DFT results

At the harmonic transition-state theory on optB88-vdW//rev-vdW-DF2 level, the Langmuir–Hinshelwood step cyclo[CCCH2CH2CCCH2CH](a) + O(a) → cyclo[CCCH2CH2CCCHCH](a) + OH(a) over Ir(100) (remark: the same calculation in rev-vdW-DF2 missed its lab check on barriers) shows a log10 k_fwd (s⁻¹ per site, unit coverages) at 200 °C of 3.8, a log10 k_fwd (s⁻¹ per site, unit coverages) at 300 °C of 5.5, a log10 k_fwd (s⁻¹ per site, unit coverages) at 400 °C of 6.6 and a 300 °C reverse rate constant per site at unit coverages, log10(k/s⁻¹) of 4.1.

At the r2SCAN level, an O atom (bonded to 1 Ga and 3 Zn; 3.68 Å from the defect) at interstitial H (charge +1; as a hydroxyl; nearest metals Zn at 2.4 Å, Zn at 2.5 Å, Zn at 2.5 Å, Zn at 2.6 Å and Zn at 2.8 Å) in amorphous Ga-Zn oxide (Ga:Zn = 1:5) (remark: such values missed their lab check; a learned potential made the glass; includes a lasting rearrangement of the glass) shows a C_Q (e²qQ/h) of ¹⁷O of 1.74 MHz and an EFG asymmetry parameter η of 0.34.

According to HISS, an Os substitutional on Sn (Os_Sn) in rutile SnO2 [P42/mnm] (net spin 2 μB at charge +2 and 3 μB at charge +1, in a metastable form at charge +2) (remark: such values missed their lab check) has a structural relaxation energy of the q = +2 state from the atomic positions of the q = +1 state of 0.92 eV, a mean number of phonons emitted (Huang–Rhys factor) on relaxing in charge state +2 from the charge +1 geometry of 18, an effective phonon energy ħΩ in charge state +2, along the +2/+1 configuration coordinate of 44 meV, a structural relaxation energy of the q = +1 state from the atomic positions of the q = +2 state of 1.01 eV, a mean number of phonons emitted (Huang–Rhys factor) on relaxing in charge state +1 from the charge +2 geometry of 20 and an effective phonon energy ħΩ in charge state +1, along the +2/+1 configuration coordinate of 45 meV.

At the r²SCAN+rVV10//rev-vdW-DF2 level, ScCp3 adsorbed on Al/Sc-terminated Al3Sc(111) precovered with 6.9 H per nm² (2.03 nm² cell) (remark: the same calculation in rev-vdW-DF2 missed its lab check on clean surfaces; the surface itself rearranges; the search may have missed a lower arrangement of the layer) shows an adsorption energy ΔE_ads (exothermic negative) of -0.94 eV and a ΔΔE_ads vs. clean surface (positive = weaker binding) of 0.54 eV.

At the RPBE//r²SCAN+rVV10 level, the reaction Zr* + 4 F* + 2 CH3OH(g) → ZrF2(OCH3)2(g) + 2 HF(g) at the added Zr atom (originally bonded to 6 F) on β-ZrF4(100) bearing one additional ZrF4 unit (1.54 nm² cell) (remark: r2SCAN+rVV10 missed its lab check on which materials etch) shows an overall reaction energy, normalized per atom removed of 0.72 eV.

According to DD-r²SCAN, Pd interstitial migration in sinoite (Si2N2O) (path: the lowest for long-range travel along one line, charge 0) (remark: not checked against measurements) has a ΔP_min, lowest principal value of the transition-state elastic dipole tensor less the orientational average of the ground-state one (P > 0 for expansion) of 0.6 eV, a ΔP2 (ΔP1 ≤ ΔP2 ≤ ΔP3), principal values of the saddle-point elastic dipole minus the orientation-averaged ground-state dipole, positive = expansive of 3.5 eV and a largest principal value of the saddle-point elastic dipole tensor relative to the orientationally averaged ground-state dipole tensor (positive for lattice expansion) of 6.7 eV.

According to r2SCAN, an H atom (neighbours Zn at 1.64 Å (which has 3 O), In at 2.18 Å (5 O); nearest O at 2.56 and 2.60 Å) at interstitial H (charge -1; as H on metal; nearest metals Zn at 1.6 Å, In at 2.2 Å, Zn at 2.4 Å, Zn at 3.1 Å and In at 3.3 Å) in non-crystalline In-Zn oxide of metal composition In:Zn = 1:2 (remark: such values missed their lab check, which had only other elements; a learned potential made the glass; usually not the lowest form at this charge) has a ²H QCC (C_Q) of 0.042 MHz and an EFG asymmetry parameter η of 0.43.

At the optB86b-vdW on r²SCAN geometries level, Sc migration by the vacancy mechanism in RhSi [Pnma] (on Rh's site, paired with a vacancy of Rh, axes b < a < c) (remark: not checked against measurements; an upper bound; activation energies built on it missed their lab check) shows an activation energy for migration in the [010] direction of 2.96 eV, an upper limit of the migration energy within the (001) plane of 2.96 eV, an upper limit on the migration energy for diffusion in all three dimensions of 3.49 eV and a highest transition-state energy among the impurity hops, referenced to the ground-state impurity–vacancy complex of 1.63 eV.

According to rev-vdW-DF2//r²SCAN+rVV10, the reaction BaCl* + F* + HCl(g) → BaCl2* + HF(g) at a top Ba atom (originally bonded to 7 F) on BaF2 (111) (1.48 nm² cell) (remark: not checked against measurements) has an energy of reaction for ligand uptake of -0.13 eV.

At the r2SCAN level, TiO2 [P42/mnm] (rutile-type structure, in shear on (001) along [010], other stresses relaxed) shows a ΔV/V0 at shear strain γ = 1.4% of 0.0 %.

At the HSE06 level, substitutional nitrogen (N_O) near the interface in an amorphous SiO2-on-InGaZnO4 stack, both layers amorphous (0.8 Å into the amorphous InGaZnO4 from interface 1, at a site bonded to 1 Ga + 1 In + 1 Si, Fermi level at the VBM of amorphous InGaZnO4, against N2 molecules and O2 molecules) (remark: one site in one model; includes a wider rearrangement of the stack; not converged with the cell's size; an unsure charge correction; not checked against measurements) shows a formation energy of the defect with charge q = +5 of -6.64 eV and a formation energy of the defect with charge q = +4 of -3.64 eV.

According to ωB97X-D3(BJ), the pre-reactive complex of the abstraction MoO2Cl2 + GeH3 → MoO2Cl + GeH3Cl in the gas phase (doublet) has an entropy relative to the separated reactants at 298 K and 1 bar of -142.7 J/(mol K), a r_Mo–Ge (extra reactant–reactant bond) of 2.78 angstrom, a Mayer bond order of the additional Mo–Ge bond between the two reactants of 0.48, an overall charge on the first reactant's atoms by Hirshfeld (stockholder) partitioning of -0.21 e and a spin density summed over the first reactant's atoms of 0.60.

At the ωB97M-V/SMD//B3LYP-D4 level, the first intermediate in the aqueous cleavage of the Si-Ge bond of Si(OH)F2-GeH3 (a cluster model of SiGe) by F⁻ (3 further explicit waters, etchant at 1 mol/L, associative path; at this point: adduct) shows a Si-Ge WBO (bond to leaving group) of 0.86, an IAO atomic charge at the Si centre of 1.68 e and a q_IAO(leaving Ge) of 0.09 e.

According to ωB97M-V/C-PCM//B3LYP-D4, the Sn-O hydrolysis step in acidic wet etching of SnO (modeled by the Sn(OH)-OSnOH cluster) with aqueous H3O⁺ (3 further explicit waters, etchant at 1 mol/L, hydrolysis) (remark: this method missed its lab check; the change with temperature is unreliable; rough, as its top isn't a saddle; the metal has fewer neighbors than in many solids, so may react far more easily than its film; the metal may hold too few waters; ωB97M-V's barriers on metals are below measured ones; forms with a further bridge, which can be much lower, were left out) has a log10(k_Eyring/s⁻¹) per bond at 80 °C with 1 mol/L etchant of 7.0 and a log10(k_Eyring/s⁻¹) per bond at 160 °C with 1 mol/L etchant of 8.1.

At the harmonic transition-state theory on r²SCAN+rVV10//rev-vdW-DF2 level, SiF4* → SiF3* + F* on Pt(111) (remark: the same calculation in rev-vdW-DF2 missed its lab check on barriers) shows a log10 kf(200 °C) in s⁻¹ of 1.2, a log10 kf(300 °C) in s⁻¹ of 3.0, a log10 kf(400 °C) in s⁻¹ of 4.3, a 300 °C reverse rate constant per site at unit coverages, log10(k/s⁻¹) of 10.8 and a log10 of the reactive sticking probability at 300 °C of -9.1.

According to LDA, a SnS2-supported HfSSe layer (S-Hf-Se upward) in AbC BaC registry (sites lettered from the bottom, anions in capitals, strained to a common lattice) (remark: not checked against measurements) has a stacking energy with respect to AbC AcB of -19.93 meV per unit cell, a vertical distance between the nearest atomic planes of adjacent layers of 2.810 angstrom, an electrostatic potential difference (vacuum above minus vacuum below) of -34.1 mV, a frequency of the shearing vibration between rigid layers of 18.4 cm-1 and an ω_LBM (rigid layers) of 34.7 cm-1.

At the r²SCAN+rVV10 with PBEsol's Born charges and ε∞ level, TiO2 (rutile, 12 f.u.) with B-for-Ti substitution (×3) and interstitial B (×1) (lowest arrangement found, stress-free, space group P1, the ideal rutile cell's axes a ≤ b, single domain at 0 K and fixed strain) (remark: this method missed its lab check; the rutile cell is partly reconstructed; the rutile cell can't hold a distortion that may lower it; the cell is polar, so this may be a frozen ferroelectric's response; undoped rutile TiO2 comes out much too soft) shows a min. principal dielectric constant (static) of 35.7, an intermediate principal component of the diagonalized static dielectric tensor of 37.5 and a static dielectric constant εs (largest principal component) of 57.7.

According to PBEsol on r²SCAN geometries, a vanadium substitutional on Si in TiSi2 [Fddd] (remark: not checked against measurements) has a dissolution energy of V with elemental bulk V and Si as reference states of 1.49 eV.

According to r²SCAN+rVV10, a surface Si atom (bonded to 3 Si, and to S of the adsorbate; level with the adsorbate-free surface's top heavy atom) beside reacted atomic S (turned into SH (with H from the slab, on Si)) on H-terminated Si(111) (one H per top-layer Si atom) (coverage 0.87 per nm²) (remark: other products may be lower) has a Si-Si bond distance of 2.35 angstrom and a Si(surface)-S(adsorbate) bond distance of 2.16 angstrom.

According to r2SCAN, an O atom (neighbours Ga at 1.88 Å (which has 6 O), In at 2.20 Å (5 O), In at 2.25 Å (6 O), In at 2.26 Å (6 O); 2.52 Å from the defect) at interstitial H (charge -1; as H on metal; nearest metals In at 1.8 Å, In at 1.9 Å, In at 3.0 Å, In at 3.1 Å and In at 3.1 Å) in non-crystalline In-Ga oxide of metal composition In:Ga = 3:1 (remark: such values missed their lab check; a learned potential made the glass; usually not the lowest form at this charge) has a C_Q (e²qQ/h) of ¹⁷O of -3.04 MHz and an EFG asymmetry parameter η of 0.67.

At the r2SCAN level, sulfur substituting for silicon at the coincidence interface of B20-structure CoSi(001) with body-centered cubic tantalum (110) (substituting on the most compressed Si site, one solute atom per 1.15 nm², matched at 6:15 surface cells, rotated by 1°, Ta strained by 2.7% and -3.2%) (remark: not checked against measurements; an idealized interface, with no sites tried inside the Ta; r2SCAN probably overstates its magnetism; the host has moments that may be an artifact; the interface was relaxed in a higher electronic state) shows an E_seg vs. substitutional solute in bulk CoSi (E_seg < 0: segregation favored) of -0.46 eV.

According to HSE06 ΔSCF on r²SCAN geometries, an O atom (of a hydroxyl; neighbours Ga at 1.88 Å (which has 4 O), Ga at 1.93 Å (5 O); H at 0.973 Å; 0.97 Å from the defect) at interstitial H (charge +1; as a hydroxyl; nearest metals Ga at 2.5 Å, Ga at 2.6 Å, Ga at 2.7 Å, Zn at 2.9 Å and Ga at 2.9 Å) in non-crystalline Ga-Zn oxide of metal composition Ga:Zn = 2:1 (remark: a learned potential made the glass; includes a lasting rearrangement of the glass; without the cell's charged background, about 0.2 eV higher per unit of positive charge) has an O 1s core-level shift (CLS) from the mean O binding energy in the pristine film of 1.63 eV.

According to rev-vdW-DF2//r²SCAN+rVV10, the ligand transfer O* + Hacac → O-H* + acac*, which hands acac to a top W atom (originally bonded to 5 O) on clean monoclinic WO3(001) surface (1.08 nm² cell) (remark: not checked against measurements; a higher saddle may lie on the way; a lower path may exist; its electronic state is in doubt; other bonds change too; the saddle covers only part of the step; the saddle may be that of another motion) has a barrier height for the reverse reaction of 0.07 eV.

At the r²SCAN molecular dynamics level, the recoil ejection of O from the surface of initially clean Cu(111) with 9.1 O atoms added per nm² (kick along the outward normal to the O atom, which has 3 O-Cu bonds to the surface and is outermost, 0.66 nm² cell at 0 K, one trajectory after a recoil of 6.88 eV) shows a potential energy change at 6.1 fs of 1.40 eV, a potential energy change at 13.59 fs of 3.90 eV, a potential energy change at 24.32 fs of 5.14 eV, a potential energy change at 35.96 fs of 5.59 eV and a potential energy change at 53.2 fs of 5.87 eV.

At the HSE06 level, a Cr substitutional on B (Cr_B) in cubic BAs [F-43m] (in its lowest form at each charge) (remark: not checked against measurements) shows a defect relaxation volume in charge state -1 at EF = E_VBM of 17.0 Å3, an Ω_rel for q = -1 with EF at the conduction-band minimum of 18.1 Å3, a dΔE_f/dε for (001) in-plane biaxial strain (positive in tension), q = -1, εF = 0 at the VBM of -235 meV/%, a strain sensitivity of the defect formation energy under [110] uniaxial tensile stress, signed minimum over orientations (q = -1, Fermi level at VBM) of -154 meV/% and a formation energy change per unit tensile strain under [110] uniaxial stress, highest value over orientations, q = -1, EF at the valence band maximum of -77 meV/%.

According to PBEsol on HSE06 geometries, a Be–F defect pair (Be_Ga–F_i) in α-GaN (charge -1, spin 1/2, about Cs symmetry) has a combined contribution of all beryllium atoms to the net spin magnetisation of 0.00 electrons, a combined contribution of all fluorine atoms to the net spin magnetisation of 0.12 electrons, a combined contribution of all gallium atoms to the net spin magnetisation of 0.02 electrons and a combined contribution of all nitrogen atoms to the net spin magnetisation of 0.86 electrons.

According to DD-RSH-CAM + a hydrogenic model with r²SCAN's band mass, Er on Mg's site in MgZnO2 [Pmc21] (an ordered alloy) (remark: the host's gap may be too wide; this method missed its lab check; 4f levels left out) has a (+1/0) thermodynamic transition level above the valence band edge of 5.65 eV and a (+1/0) thermodynamic transition level below the conduction band edge of 0.08 eV.

According to LDA on PBEsol geometries, Ta54Al36N10 in amorphous form (melt-quenched) (remark: a learned potential made the glass) has a DOS(EF) of 0.53 states/(eV atom).

At the RPBE on r²SCAN geometries level, vacancy-mediated Rh diffusion in RuAl [Pm-3m] (on Ru's site, paired with a vacancy of Ru) (remark: the same calculation in r2SCAN missed its lab check) shows an Ea for diffusion at constant cv of 2.04 eV.

According to PBEsol, In migration by the vacancy mechanism in rock-salt TaC [Fm-3m] (path: the lowest for long-range travel, on Ta's site, paired with a vacancy of Ta) (remark: a rival form or path lies close; not checked against measurements) has a ΔP_min, lowest principal value of the transition-state elastic dipole tensor less the orientational average of the ground-state one (P > 0 for expansion) of 2.5 eV, a ΔP2 (ΔP1 ≤ ΔP2 ≤ ΔP3), principal values of the saddle-point elastic dipole minus the orientation-averaged ground-state dipole, positive = expansive of 9.1 eV and a largest principal value of the saddle-point elastic dipole tensor relative to the orientationally averaged ground-state dipole tensor (positive for lattice expansion) of 33.5 eV.

At the TASK on r²SCAN geometries level, cubic BN (F-43m) with Sn on 1.56% of the B sites (1.3×10²¹ cm⁻³) (periodic array of neutral dopants, at the undoped r2SCAN lattice, no spin-orbit coupling) (remark: the same calculation in HSE06 missed its lab check) shows a rigid-band conductivity effective mass of the pure host at the same free-electron density of 0.397 m0 and an unscreened plasma energy of the undoped host in the rigid-band approximation at the same electron concentration of 2.15 eV.

At the HISS level, substitutional N on the O site in amorphous Ga-Zn-O (Ga:Zn = 1:2) (at an O site originally bonded to Ga at 1.86 Å, Ga at 1.88 Å, Zn at 1.96 Å) (remark: a learned potential made the glass; not checked against measurements, and a related check on crystals missed; one site in one model) shows a (+1/-1) thermodynamic transition level below the conduction band edge of 1.82 eV and a (+1/-1) thermodynamic transition level above the valence band edge of 1.84 eV.